Task: estimate the DFT-PBEsol result for AlIn3N4 (P-43m).
Answer: longitudinal speed of sound in a polycrystal 6.120 km/s, transverse speed of sound in a polycrystal 3.201 km/s and elastic Debye temperature 441.6 K

Task: estimate the WC result for CsBeAs (P$\bar{6}$m2).
Answer: longitudinal speed of sound in a polycrystal 4.052 km/s, transverse speed of sound in a polycrystal 2.442 km/s and elastic Debye temperature 272.6 K

Q: What does MACE-MPA-0 (machine-learned potential) give for Mg$_4$SnGeO$_8$ (F$\bar{4}$3m)?
A: The longitudinal speed of sound in a polycrystal is 7.647 km/s, the transverse speed of sound in a polycrystal is 4.222 km/s and the elastic Debye temperature is 627.8 K.

Task: estimate the PET-OMAD-S (machine-learned potential) result for Nb$_3$Mo$_5$ (Im$\bar{3}$m).
Answer: longitudinal speed of sound in a polycrystal 5.627 km/s, transverse speed of sound in a polycrystal 2.675 km/s and elastic Debye temperature 355.2 K

Experiment gives Mg2Ge (Fm-3m) a Debye temperature of 363 K.
Task: estimate the PET-OMAD-S (machine-learned potential) result for antifluorite Mg2Ge (Fm-3m).
Answer: longitudinal speed of sound in a polycrystal 5.526 km/s, transverse speed of sound in a polycrystal 3.357 km/s and elastic Debye temperature 397.6 K

Q: What does DFT-PBEsol give for Y$_2$Fe$_2$BC (Imma)?
A: The longitudinal speed of sound in a polycrystal is 5.338 km/s, the transverse speed of sound in a polycrystal is 3.215 km/s and the elastic Debye temperature is 429.5 K.

Q: What does DFT-PBEsol give for LaTeF (P$\bar{6}$m2)?
A: The longitudinal speed of sound in a polycrystal is 4.399 km/s, the transverse speed of sound in a polycrystal is 2.453 km/s and the elastic Debye temperature is 284.3 K.

Task: estimate the DFT-PBEsol result for AgYAl$_4$ (Immm).
Answer: longitudinal speed of sound in a polycrystal 5.068 km/s, transverse speed of sound in a polycrystal 2.706 km/s and elastic Debye temperature 337.7 K